{"compound": "KPb2MgZnV3O12", "space_group": "I4_1/a", "method": "r2SCAN+U", "formation energy [eV/atom]": -2.3}
{"compound": "Sb2PTeI", "space_group": "R3m", "method": "rev-vdW-DF2", "volume per atom [Å³/atom]": 30}
{"compound": "bismuth arsenide (BiAs)", "space_group": "Fm-3m", "method": "G0W0 from r2SCAN", "G0W0 electron lifetime at 2 eV [fs]": 14.3, "single-shot GW inelastic MFP of excited electrons at 2 eV [nm]": 27.0, "single-shot GW inelastic MFP of excited electrons at 5 eV [nm]": 3.0, "hot-hole lifetime at 2 eV (G0W0) [fs]": 12.3, "hole λ_inel (2 eV, G₀W₀) [nm]": 16.2}
{"compound": "Li2PdH3", "space_group": "Immm", "system": "spin-orbit: if heavy", "method": "DFT (r2SCAN)", "Allen-Dynes logarithmic average frequency ωln (r2SCAN, any SOC correction included) [meV]": 39.1, "clean-limit λL (r2SCAN, SOC-corrected where applicable) [nm]": 51, "ξ_clean (r²SCAN, incl. spin-orbit coupling correction, if any) [nm]": 43, "relative width of the superconducting gap distribution on the Fermi surface in r2SCAN, with any spin-orbit coupling correction [%]": 107, "λ × mean-squared phonon energy from r2SCAN (SOC correction included, if any) [meV²]": 3900}
{"compound": "Ba3GaO5", "space_group": "I4/mcm", "method": "Meep, on r2SCAN", "248 nm extinction ratio as a wire-grid polarizer [dB]": 0.4, "pass-axis transmittance of the wire grid at 248 nm [%]": 99}
{"compound": "Mo10Si5P", "space_group": "I422", "method": "DFT (r2SCAN)", "compression modulus [GPa]": 258}
{"compound": "carbon disulphide (CS2)", "space_group": "Cmce", "system": "(110) facet", "method": "r2SCAN+rVV10", "surface energy σ [J/m^2]": 0.1}
{"compound": "AuSbTe", "space_group": "C2/c", "method": "r2SCAN+rVV10", "formation energy with respect to competing phases [meV atom⁻¹]": -37}
{"compound": "BaMgAs2", "space_group": "Imm2", "method": "DFT (r2SCAN)", "formation energy [eV/atom]": -1.0}
{"compound": "TlSrMg3V3O12", "space_group": "C2/c", "method": "DFT (r2SCAN)", "volume per atom [Å³/atom]": 13}
{"compound": "1T-tantalum carbosulfide", "space_group": "P-3m1", "method": "DFT (r2SCAN)", "net magnetic moment μ [μB/atom]": 0.0}
{"compound": "BeTa2O4", "space_group": "P63/mmc", "method": "hybrid DFT (HSE06)", "net magnetic moment μ [μB/atom]": 0.0}